Computed values

DD-PBE0 on HSE06 geometries gives the N–Sn complex (NO–SnHf) in monoclinic HfO2 [P21/c] (charge 0, spin 1/2, on the O site with 3 Hf at a mean 2.08 Å, about C1 symmetry, nucleus: Hf with 6 O at 2.04 to 2.25 Å and 1 N at 2.19 Å, 2.19 Å from the atom with the most spin) (remark: this charge is never the stable one; the isotropic part lacks core polarization) an A_iso(¹⁷⁷Hf) of -21.9 MHz and a ¹⁷⁷Hf dipolar HFC A_dip (A∥ = A_iso + 2A_dip) of -0.76 MHz.